Calculated properties

NaGeSbO₅ (C2/c, No. 15), point defect N_{O} (site 2 of 3), substituted fraction x = 1/20 by DFT-HSE06 → computed largest Eg near the Fermi energy 3.015 eV, computed energy of the lowest unoccupied state relative to the highest occupied state 3.015 eV, net spin magnetization integrated over the cell 1 μB, maximum site-projected spin moment 0.684 μB